Relaxed structures from a DFT study of these cases:
- a Ge vacancy with added 2 H near the interface of pseudomorphic Si0.5Ge0.5 on Si(001)
- a Ge vacancy near the interface of pseudomorphic Si0.5Ge0.5 on Si(001)

They can include metastable forms and reference structures, such as a clean host or a free molecule. Learned potentials proposed many of the starting structures, and made any amorphous part.

A periodic cell (Ge59H2Si180, charge -1, net moment 1 μB), relaxed in HSE06:
241
Lattice="12.174 0 0 0 12.174 0 0 0 33.1968" pbc="T T T"
Ge 7.909 0.596 0.692
Si 11.591 1.818 0.678
Si 3.043 3.021 0.733
Si 6.671 4.266 0.671
Ge 10.342 5.471 0.671
Ge 1.831 6.67 0.717
Si 5.463 7.967 0.686
Ge 9.115 9.162 0.703
Ge 0.627 10.31 0.702
Si 4.268 11.573 0.725
Ge 0.025 0.02 2.116
Si 3.652 1.206 2.111
Ge 7.25 2.454 2.108
Ge 10.996 3.627 2.103
Si 2.41 4.815 2.112
Ge 6.073 6.112 2.051
Ge 9.785 7.319 2.135
Si 1.228 8.496 2.127
Si 4.893 9.764 2.093
Si 8.479 10.961 2.128
Si 1.866 0.615 3.517
Si 5.444 1.787 3.513
Ge 9.125 3.043 3.527
Si 0.627 4.258 3.524
Ge 4.226 5.478 3.497
Ge 7.895 6.731 3.531
Si 11.637 7.88 3.522
Ge 3.059 9.154 3.509
Si 6.68 10.359 3.508
Ge 10.316 11.555 3.513
Ge 1.222 2.426 4.947
Ge 4.862 3.618 4.932
Si 0.025 6.065 4.89
Si 3.651 7.311 4.899
Si 7.283 8.566 4.901
Ge 10.994 9.699 4.914
Si 2.467 11.006 4.909
Si 6.077 12.166 4.893
Ge 9.721 1.21 4.997
Ge 8.498 4.876 4.972
Si 7.838 0.609 6.322
Si 6.678 4.22 6.349
Ge 1.848 6.668 6.308
Ge 5.473 7.903 6.3
Ge 9.12 9.088 6.33
Ge 0.646 10.422 6.344
Si 4.269 11.597 6.279
Si 11.573 1.816 6.381
Si 3.044 3.054 6.358
Ge 10.399 5.476 6.355
Ge 3.652 1.215 7.745
Si 7.248 2.408 7.698
Si 10.992 3.623 7.734
Si 2.477 4.854 7.727
Ge 1.197 8.52 7.748
Ge 4.851 9.781 7.711
Ge 8.551 10.992 7.729
Si 0.004 0.041 7.794
Ge 6.092 6.048 7.763
Si 9.724 7.279 7.769
Si 5.482 1.865 9.142
Ge 9.104 2.998 9.057
Ge 0.657 4.249 9.135
Si 4.245 5.443 9.149
Si 7.938 6.67 9.137
Si 1.811 0.642 9.165
Ge 11.528 7.891 9.205
Ge 3.027 9.162 9.191
Ge 6.706 10.362 9.161
Si 10.376 11.557 9.154
Si 4.835 3.641 10.535
Ge 8.583 4.855 10.53
Si 2.383 11.02 10.54
Ge 6.114 0.065 10.579
Ge 9.777 1.211 10.561
Si 1.225 2.427 10.575
Si 0.002 6.037 10.574
Ge 3.656 7.264 10.583
Ge 7.332 8.481 10.571
Si 10.911 9.756 10.562
Si 3.035 3.062 11.94
Ge 6.691 4.212 11.931
Ge 4.207 11.617 11.948
Si 7.962 0.598 11.997
Ge 11.489 2.18 12.009
Ge 10.516 5.084 12.011
Si 1.796 6.66 11.952
Si 5.498 7.875 11.967
Si 9.161 9.095 11.981
Ge 0.544 10.47 11.955
Si 12.078 0.179 13.329
Si 3.618 1.275 13.348
Si 2.461 4.88 13.35
Ge 9.767 7.141 13.298
Ge 1.196 8.533 13.322
Ge 4.886 9.729 13.33
Si 8.577 10.94 13.344
Si 7.302 2.394 13.367
Ge 6.085 6.065 13.407
H 10.13 3.43 14.023
H 11.762 3.911 14.02
Ge 1.783 0.638 14.72
Si 10.36 11.584 14.732
Ge 5.454 1.825 14.769
Si 0.747 4.317 14.836
Si 4.234 5.462 14.786
Si 7.945 6.65 14.77
Ge 11.526 7.935 14.777
Ge 3.054 9.082 14.779
Ge 6.739 10.378 14.758
Si 8.98 3.033 14.859
Si 6.078 0.001 16.189
Ge 9.701 1.198 16.182
Ge 1.246 2.466 16.223
Si 4.862 3.674 16.177
Si 8.481 4.875 16.202
Ge 0.027 6.102 16.216
Si 3.657 7.256 16.189
Ge 7.329 8.485 16.169
Si 10.942 9.794 16.153
Ge 2.425 10.965 16.175
Si 7.872 0.59 17.582
Si 11.548 1.838 17.574
Si 3.094 3.055 17.595
Si 6.669 4.277 17.562
Si 10.323 5.458 17.557
Si 1.86 6.713 17.601
Si 5.463 7.894 17.553
Si 9.159 9.15 17.553
Si 0.573 10.354 17.554
Si 4.276 11.572 17.563
Si 12.163 0.007 18.92
Si 3.673 1.216 18.937
Si 7.288 2.442 18.918
Si 10.94 3.654 18.934
Si 2.449 4.874 18.945
Si 6.074 6.091 18.935
Si 9.748 7.308 18.906
Si 1.215 8.542 18.926
Si 4.865 9.732 18.91
Si 8.509 10.947 18.93
Si 1.825 0.612 20.275
Si 5.484 1.829 20.3
Si 9.115 3.043 20.285
Si 0.605 4.262 20.281
Si 4.263 5.484 20.308
Si 7.916 6.704 20.272
Si 11.567 7.909 20.279
Si 3.041 9.146 20.283
Si 6.687 10.334 20.284
Si 10.338 11.57 20.282
Si 9.73 1.218 21.644
Si 1.214 2.436 21.638
Si 8.517 4.877 21.638
Si 0.001 6.087 21.643
Si 3.646 7.317 21.648
Si 7.301 8.517 21.646
Si 10.952 9.739 21.635
Si 2.434 10.967 21.644
Si 6.09 12.168 21.645
Si 4.87 3.654 21.658
Si 7.912 0.604 23.007
Si 11.561 1.828 22.998
Si 3.038 3.045 23.003
Si 6.698 4.266 23.008
Si 10.345 5.479 22.999
Si 1.823 6.7 23.005
Si 5.476 7.915 23.006
Si 9.129 9.13 23.001
Si 0.604 10.35 22.997
Si 4.26 11.57 23.003
Si 12.169 0.002 24.359
Si 3.65 1.221 24.362
Si 7.306 2.435 24.362
Si 10.955 3.654 24.36
Si 2.432 4.872 24.361
Si 6.084 6.089 24.366
Si 9.738 7.304 24.361
Si 1.211 8.527 24.361
Si 4.868 9.742 24.361
Si 8.522 10.954 24.365
Si 1.823 0.613 25.717
Si 5.478 1.828 25.718
Si 9.132 3.042 25.721
Si 0.605 4.266 25.72
Si 4.258 5.476 25.721
Si 7.913 6.695 25.722
Si 11.562 7.916 25.722
Si 3.04 9.133 25.716
Si 6.693 10.347 25.721
Si 10.346 11.566 25.723
Si 6.085 0.001 27.076
Si 9.739 1.218 27.084
Si 1.217 2.44 27.077
Si 4.87 3.651 27.08
Si 8.521 4.866 27.081
Si 12.171 6.091 27.082
Si 3.647 7.305 27.074
Si 7.302 8.521 27.08
Si 10.953 9.741 27.084
Si 2.433 10.96 27.073
Si 7.908 0.609 28.438
Si 11.569 1.828 28.439
Si 3.044 3.046 28.437
Si 6.696 4.256 28.442
Si 10.346 5.477 28.441
Si 1.825 6.7 28.44
Si 5.473 7.906 28.431
Si 9.124 9.133 28.442
Si 0.611 10.353 28.434
Si 4.258 11.567 28.433
Si 0.013 0.004 29.797
Si 3.65 1.218 29.795
Si 7.299 2.428 29.805
Si 10.96 3.651 29.801
Si 2.439 4.874 29.797
Si 6.079 6.082 29.795
Si 9.729 7.303 29.797
Si 1.218 8.532 29.795
Si 4.867 9.735 29.783
Si 8.518 10.962 29.801
Si 11.56 7.918 31.142
Si 6.683 10.349 31.148
Si 10.357 11.573 31.146
Si 1.837 0.606 31.169
Si 5.465 1.828 31.164
Si 9.131 3.036 31.155
Si 0.62 4.254 31.155
Si 4.259 5.479 31.168
Si 7.897 6.695 31.156
Si 3.049 9.133 31.154
Si 9.77 1.22 32.516
Si 1.237 2.434 32.531
Si 4.845 3.647 32.536
Si 8.484 4.854 32.501
Si 0.004 6.091 32.483
Si 3.668 7.318 32.518
Si 7.277 8.524 32.508
Si 10.956 9.746 32.494
Si 2.474 10.957 32.526
Si 6.056 12.164 32.511

A periodic cell (Ge59H2Si180, charge -2), relaxed in HSE06:
241
Lattice="12.174 0 0 0 12.174 0 0 0 33.1968" pbc="T T T"
Ge 7.908 0.602 0.692
Si 11.591 1.823 0.676
Si 3.044 3.027 0.731
Si 6.672 4.271 0.669
Ge 10.344 5.476 0.668
Ge 1.834 6.673 0.716
Si 5.465 7.972 0.687
Ge 9.117 9.166 0.702
Ge 0.627 10.316 0.701
Si 4.268 11.578 0.726
Ge 0.025 0.027 2.116
Si 3.653 1.213 2.111
Ge 7.249 2.461 2.112
Ge 10.997 3.632 2.104
Si 2.414 4.819 2.114
Ge 6.073 6.115 2.052
Ge 9.787 7.322 2.134
Si 1.228 8.501 2.125
Si 4.895 9.77 2.095
Si 8.481 10.966 2.127
Si 1.867 0.622 3.517
Si 5.442 1.796 3.52
Ge 9.126 3.048 3.53
Si 0.628 4.263 3.525
Ge 4.229 5.481 3.504
Ge 7.897 6.73 3.53
Si 11.64 7.882 3.522
Ge 3.057 9.157 3.508
Si 6.685 10.367 3.509
Ge 10.317 11.56 3.514
Si 6.087 0.002 4.896
Ge 4.861 3.624 4.95
Si 0.026 6.069 4.895
Si 3.645 7.314 4.904
Si 7.282 8.566 4.896
Ge 10.996 9.702 4.912
Si 2.469 11.012 4.906
Ge 9.724 1.216 5.001
Ge 1.225 2.433 4.95
Ge 8.5 4.88 4.978
Si 7.845 0.625 6.336
Ge 1.846 6.667 6.321
Ge 5.473 7.905 6.296
Ge 9.12 9.08 6.322
Ge 0.652 10.42 6.341
Si 4.276 11.599 6.271
Si 11.576 1.823 6.385
Si 3.036 3.065 6.376
Si 6.684 4.225 6.363
Ge 10.4 5.481 6.364
Ge 3.675 1.216 7.737
Si 7.272 2.427 7.729
Si 10.996 3.626 7.744
Ge 4.852 9.784 7.707
Ge 8.545 10.981 7.714
Si 0.01 0.041 7.787
Si 2.456 4.856 7.763
Ge 6.09 6.058 7.767
Si 9.719 7.283 7.776
Ge 1.19 8.521 7.756
Si 1.84 0.618 9.145
Ge 9.122 3.056 9.104
Si 7.934 6.669 9.145
Si 10.376 11.534 9.128
Si 5.489 1.881 9.152
Ge 0.622 4.267 9.185
Si 4.246 5.448 9.157
Ge 11.529 7.872 9.217
Ge 3.035 9.149 9.189
Ge 6.703 10.369 9.161
Ge 9.74 1.173 10.517
Si 1.302 2.412 10.543
Si 2.399 11.003 10.539
Ge 6.115 0.075 10.581
Si 4.843 3.654 10.551
Ge 8.651 4.93 10.598
Si 12.125 6.048 10.646
Ge 3.654 7.26 10.598
Ge 7.327 8.492 10.569
Si 10.912 9.75 10.556
Ge 11.638 1.756 11.894
Ge 6.712 4.253 11.922
Ge 0.582 10.366 11.948
Si 7.952 0.631 12.008
Si 3.049 3.083 11.969
Si 1.808 6.611 11.963
Si 5.499 7.88 11.971
Si 9.137 9.165 11.976
Ge 4.214 11.617 11.953
Ge 10.519 5.181 12.225
H 11.228 3.057 12.609
Si 3.634 1.277 13.349
Ge 9.74 7.268 13.302
Ge 1.205 8.466 13.336
Ge 4.885 9.731 13.335
Si 8.566 10.982 13.348
Si 7.338 2.446 13.361
Si 2.368 4.84 13.411
Ge 6.069 6.074 13.419
Si 12.16 12.168 13.393
H 10.318 3.447 14.194
Si 0.372 4.226 14.529
Ge 1.813 0.669 14.759
Ge 5.481 1.849 14.76
Si 9.038 3.056 14.849
Si 4.195 5.454 14.767
Si 7.941 6.678 14.765
Ge 11.524 7.932 14.807
Ge 3.053 9.083 14.784
Ge 6.736 10.389 14.763
Si 10.35 11.572 14.758
Ge 1.182 2.596 16.112
Ge 0.041 6 16.116
Si 6.078 0.017 16.186
Ge 9.704 1.212 16.189
Si 4.85 3.686 16.17
Si 8.493 4.89 16.187
Si 3.649 7.249 16.186
Ge 7.32 8.494 16.177
Si 10.947 9.791 16.174
Ge 2.434 10.973 16.183
Si 11.575 1.855 17.544
Si 3.051 3.056 17.546
Si 6.671 4.287 17.538
Si 10.344 5.469 17.528
Si 7.875 0.592 17.579
Si 1.823 6.698 17.554
Si 5.452 7.898 17.551
Si 9.157 9.15 17.56
Si 0.578 10.367 17.562
Si 4.281 11.581 17.566
Si 12.169 0.03 18.91
Si 3.659 1.238 18.913
Si 7.288 2.452 18.903
Si 10.938 3.658 18.91
Si 2.444 4.878 18.914
Si 6.075 6.093 18.925
Si 9.754 7.301 18.895
Si 1.213 8.53 18.903
Si 4.865 9.737 18.909
Si 8.509 10.951 18.931
Si 1.828 0.623 20.267
Si 5.477 1.837 20.28
Si 9.117 3.05 20.27
Si 0.604 4.268 20.26
Si 4.254 5.486 20.287
Si 7.919 6.706 20.261
Si 11.568 7.914 20.269
Si 3.033 9.147 20.27
Si 6.686 10.338 20.283
Si 10.344 11.581 20.271
Si 6.087 0.004 21.632
Si 9.729 1.227 21.634
Si 1.213 2.446 21.627
Si 4.867 3.661 21.642
Si 8.517 4.879 21.628
Si 0.002 6.09 21.63
Si 3.646 7.319 21.633
Si 7.304 8.518 21.638
Si 10.954 9.746 21.624
Si 2.433 10.972 21.631
Si 7.91 0.61 22.996
Si 11.561 1.835 22.988
Si 3.037 3.052 22.992
Si 6.696 4.27 22.995
Si 10.347 5.484 22.988
Si 1.823 6.705 22.993
Si 5.475 7.917 22.995
Si 9.132 9.136 22.991
Si 0.604 10.357 22.988
Si 4.259 11.576 22.992
Si 12.169 0.009 24.349
Si 4.868 9.747 24.349
Si 3.649 1.227 24.352
Si 7.304 2.44 24.352
Si 10.955 3.66 24.352
Si 2.433 4.878 24.353
Si 6.084 6.093 24.357
Si 9.739 7.309 24.351
Si 1.212 8.531 24.35
Si 8.522 10.96 24.355
Si 1.822 0.618 25.709
Si 5.477 1.833 25.71
Si 9.131 3.047 25.713
Si 0.606 4.272 25.712
Si 4.258 5.482 25.714
Si 7.914 6.7 25.713
Si 11.563 7.922 25.714
Si 3.041 9.138 25.707
Si 6.693 10.351 25.712
Si 10.346 11.571 25.715
Si 6.085 0.005 27.068
Si 9.739 1.223 27.076
Si 1.217 2.446 27.071
Si 4.871 3.656 27.073
Si 8.521 4.872 27.074
Si 12.172 6.096 27.076
Si 3.647 7.311 27.067
Si 7.303 8.526 27.072
Si 10.954 9.747 27.077
Si 2.433 10.966 27.065
Si 7.908 0.613 28.431
Si 11.569 1.833 28.433
Si 3.044 3.051 28.432
Si 6.696 4.261 28.436
Si 10.347 5.482 28.435
Si 1.826 6.706 28.434
Si 5.474 7.912 28.426
Si 9.125 9.138 28.436
Si 0.612 10.358 28.428
Si 4.258 11.571 28.427
Si 0.013 0.009 29.793
Si 3.65 1.223 29.79
Si 7.299 2.433 29.8
Si 10.96 3.656 29.796
Si 2.44 4.88 29.792
Si 6.08 6.087 29.791
Si 9.73 7.308 29.793
Si 1.219 8.537 29.791
Si 4.868 9.74 29.779
Si 8.518 10.967 29.796
Si 11.561 7.923 31.139
Si 6.683 10.353 31.145
Si 10.356 11.579 31.142
Si 1.838 0.611 31.165
Si 5.465 1.832 31.16
Si 9.132 3.041 31.151
Si 0.621 4.259 31.151
Si 4.261 5.484 31.165
Si 7.898 6.7 31.152
Si 3.05 9.139 31.151
Si 9.769 1.226 32.514
Si 1.238 2.439 32.528
Si 4.845 3.651 32.532
Si 8.485 4.859 32.498
Si 0.007 6.096 32.48
Si 3.67 7.324 32.517
Si 7.278 8.528 32.506
Si 10.956 9.752 32.49
Si 2.475 10.962 32.524
Si 6.056 12.169 32.509

A periodic cell (Ge59H2Si180, charge -2), relaxed in HSE06:
241
Lattice="12.174 0 0 0 12.174 0 0 0 33.1968" pbc="T T T"
Ge 7.908 0.598 0.696
Si 11.59 1.819 0.68
Si 3.043 3.023 0.735
Si 6.671 4.268 0.674
Ge 10.343 5.472 0.674
Ge 1.832 6.67 0.721
Si 5.463 7.968 0.691
Ge 9.117 9.163 0.706
Ge 0.627 10.312 0.706
Si 4.267 11.574 0.73
Ge 0.023 0.023 2.12
Si 3.652 1.209 2.115
Ge 7.249 2.456 2.116
Ge 10.995 3.628 2.108
Si 2.412 4.816 2.118
Ge 6.072 6.112 2.057
Ge 9.785 7.319 2.14
Si 1.228 8.497 2.131
Si 4.893 9.765 2.099
Si 8.48 10.962 2.131
Si 1.865 0.62 3.52
Si 5.442 1.791 3.522
Ge 9.125 3.044 3.535
Si 0.626 4.26 3.53
Ge 4.227 5.476 3.507
Ge 7.896 6.729 3.537
Si 11.638 7.88 3.528
Ge 3.057 9.153 3.515
Si 6.683 10.362 3.511
Ge 10.315 11.556 3.519
Si 0.023 6.066 4.899
Si 3.644 7.309 4.91
Si 7.283 8.566 4.903
Ge 10.994 9.7 4.919
Si 2.466 11.011 4.91
Si 6.084 12.169 4.899
Ge 9.723 1.212 5.006
Ge 1.221 2.429 4.955
Ge 4.861 3.618 4.951
Ge 8.499 4.877 4.981
Si 7.842 0.617 6.336
Ge 1.844 6.663 6.324
Ge 5.473 7.902 6.301
Ge 9.118 9.088 6.333
Ge 0.648 10.426 6.346
Si 4.271 11.601 6.275
Si 11.574 1.821 6.392
Si 3.038 3.057 6.375
Si 6.684 4.218 6.365
Ge 10.399 5.475 6.368
Ge 3.656 1.21 7.748
Si 7.27 2.417 7.726
Ge 4.849 9.783 7.708
Ge 8.557 10.994 7.733
Si 0.006 0.042 7.799
Si 10.991 3.623 7.753
Si 2.451 4.846 7.758
Ge 6.09 6.051 7.77
Si 9.719 7.282 7.774
Ge 1.188 8.524 7.753
Si 5.485 1.87 9.144
Ge 9.122 3.012 9.105
Si 7.935 6.669 9.147
Si 1.818 0.64 9.169
Ge 0.635 4.236 9.187
Si 4.24 5.44 9.152
Ge 11.527 7.881 9.212
Ge 3.029 9.157 9.188
Ge 6.702 10.37 9.158
Si 10.377 11.569 9.162
Si 4.834 3.642 10.541
Si 2.384 11.008 10.538
Ge 6.12 0.074 10.581
Ge 9.831 1.215 10.595
Si 1.196 2.382 10.605
Ge 8.628 4.898 10.568
Si 12.118 6.035 10.609
Ge 3.649 7.258 10.587
Ge 7.328 8.495 10.568
Si 10.911 9.758 10.555
Si 3.029 3.04 11.93
Ge 6.699 4.238 11.919
Si 1.786 6.625 11.941
Ge 4.209 11.614 11.943
Si 7.968 0.636 11.989
Si 5.494 7.88 11.963
Si 9.137 9.169 11.977
Ge 0.564 10.401 11.956
Ge 11.512 2.152 12.123
Ge 10.505 5.118 12.15
Si 12.103 0.1 13.291
Si 3.619 1.266 13.347
Si 2.457 4.854 13.339
Ge 9.733 7.229 13.256
Ge 1.204 8.482 13.321
Ge 4.884 9.73 13.328
Si 8.566 10.991 13.342
Si 7.301 2.423 13.357
Ge 6.082 6.074 13.406
H 10.141 3.422 13.996
H 11.754 3.892 13.995
Ge 1.778 0.614 14.706
Si 10.376 11.577 14.721
Ge 5.459 1.83 14.759
Si 8.992 3.041 14.844
Si 0.732 4.304 14.819
Si 4.227 5.459 14.775
Si 7.949 6.681 14.754
Ge 11.505 7.942 14.764
Ge 3.053 9.073 14.775
Ge 6.738 10.386 14.753
Si 6.078 0.007 16.184
Ge 9.709 1.199 16.163
Ge 1.243 2.455 16.203
Si 4.861 3.675 16.168
Si 8.487 4.89 16.178
Ge 0.015 6.1 16.194
Si 3.656 7.251 16.186
Ge 7.321 8.493 16.168
Si 10.943 9.794 16.152
Ge 2.43 10.96 16.172
Si 6.676 4.284 17.543
Si 10.321 5.46 17.548
Si 9.158 9.15 17.549
Si 7.881 0.591 17.57
Si 11.549 1.838 17.564
Si 3.09 3.051 17.581
Si 1.849 6.712 17.585
Si 5.458 7.896 17.552
Si 0.574 10.357 17.551
Si 4.278 11.571 17.56
Si 12.164 0.01 18.915
Si 3.672 1.218 18.929
Si 7.292 2.445 18.902
Si 10.94 3.654 18.924
Si 2.445 4.873 18.931
Si 6.076 6.09 18.927
Si 9.746 7.307 18.9
Si 1.213 8.54 18.919
Si 4.864 9.733 18.909
Si 8.51 10.949 18.925
Si 1.825 0.615 20.27
Si 5.487 1.832 20.289
Si 9.115 3.044 20.277
Si 0.604 4.263 20.273
Si 4.26 5.484 20.296
Si 7.916 6.704 20.267
Si 11.566 7.909 20.274
Si 3.038 9.146 20.279
Si 6.688 10.335 20.28
Si 10.339 11.571 20.277
Si 9.73 1.22 21.639
Si 1.214 2.438 21.634
Si 4.87 3.655 21.649
Si 8.518 4.876 21.633
Si 0 6.088 21.638
Si 3.646 7.316 21.64
Si 7.302 8.517 21.642
Si 10.952 9.74 21.631
Si 2.432 10.968 21.64
Si 6.09 12.171 21.638
Si 7.911 0.605 23.002
Si 11.56 1.829 22.994
Si 3.038 3.046 22.998
Si 6.697 4.266 23.002
Si 10.345 5.479 22.995
Si 1.823 6.701 22.999
Si 5.475 7.915 23.001
Si 9.13 9.131 22.998
Si 0.603 10.352 22.994
Si 4.26 11.572 22.997
Si 12.168 0.003 24.356
Si 3.65 1.222 24.357
Si 7.305 2.436 24.358
Si 10.954 3.655 24.357
Si 2.432 4.873 24.358
Si 6.084 6.089 24.362
Si 9.738 7.305 24.358
Si 1.212 8.527 24.357
Si 4.868 9.744 24.356
Si 8.521 10.955 24.361
Si 1.822 0.614 25.714
Si 5.477 1.829 25.716
Si 9.131 3.043 25.719
Si 0.606 4.267 25.717
Si 4.258 5.478 25.719
Si 7.913 6.696 25.72
Si 11.562 7.917 25.72
Si 3.041 9.134 25.713
Si 6.693 10.348 25.718
Si 10.345 11.567 25.721
Si 6.084 0.001 27.074
Si 9.739 1.219 27.082
Si 1.217 2.441 27.076
Si 4.87 3.652 27.079
Si 8.521 4.867 27.08
Si 12.172 6.092 27.081
Si 3.647 7.306 27.072
Si 7.302 8.521 27.078
Si 10.953 9.742 27.082
Si 2.433 10.961 27.071
Si 7.907 0.61 28.437
Si 11.569 1.829 28.438
Si 3.044 3.047 28.437
Si 6.695 4.257 28.441
Si 10.346 5.478 28.44
Si 1.825 6.702 28.439
Si 5.473 7.908 28.431
Si 9.124 9.134 28.441
Si 0.611 10.355 28.433
Si 4.258 11.568 28.432
Si 0.012 0.005 29.798
Si 3.649 1.219 29.795
Si 7.298 2.429 29.805
Si 10.96 3.652 29.801
Si 2.439 4.875 29.798
Si 6.079 6.083 29.795
Si 9.729 7.304 29.798
Si 1.218 8.533 29.796
Si 4.867 9.736 29.784
Si 8.517 10.963 29.801
Si 11.561 7.919 31.143
Si 10.356 11.575 31.147
Si 1.837 0.607 31.17
Si 5.464 1.828 31.165
Si 9.131 3.037 31.156
Si 0.62 4.255 31.156
Si 4.26 5.481 31.169
Si 7.897 6.696 31.157
Si 3.049 9.135 31.155
Si 6.682 10.35 31.15
Si 9.768 1.222 32.518
Si 1.237 2.436 32.533
Si 4.845 3.648 32.537
Si 8.484 4.855 32.504
Si 0.005 6.092 32.486
Si 3.668 7.32 32.521
Si 7.277 8.524 32.511
Si 10.956 9.747 32.495
Si 2.474 10.958 32.529
Si 6.055 12.165 32.514
